monoclinic Li<sub>7</sub>BiS<sub>2</sub> (space group C2/m) / HSE06 with spin-orbit coupling / difference between the direct and fundamental band gaps (HSE06+SOC) 0.12 eV / spin–orbit lowering of the HSE06 gap E<sub>g</sub> 0.16 eV